Simulation summary

When an O atom (bonded to 2 Ga and 1 Zn; 2.95 Å from the defect) at an O vacancy holding two H (charge 0; as two H on metals; the missing O was bonded to 1 In and 2 Ga; nearest metals Ga at 1.6 Å, In at 2.2 Å, Ga at 2.5 Å, Zn at 2.9 Å and Ga at 3.6 Å) in amorphous InGaZnO4 of low density (5.53 g/cm³) is calculated with LAK on r2SCAN geometries (remark: such values missed their lab check; a learned potential made the glass), the oxygen-17 quadrupolar coupling C_Q is 4.99 MHz.